HSE06 ΔSCF on r2SCAN geometries predicts that a gallium antisite on the arsenic site next to the arsenic vacancy in AsGa (charge +1, atom: As with 4 Ga at 2.41 to 2.50 Å, 4.6 Å from the defect) (remark: such values missed their lab check; one k-point can split like atoms by about 0.3 eV) has a core-level As 3d binding-energy shift (relative to the perfect crystal) of 0.34 eV.